DFT results

Calculations on P42/nmc HfO2 containing 4.69% uncompensated V_O per O site (stress-free, Hf32O61 cell) with LDA (remark: not checked against measurements) yield a shortest edge of the pseudocubic cell of 4.993 Å, a middle edge of the pseudocubic cell of 4.995 Å and a longest edge of the pseudocubic cell of 5.093 Å.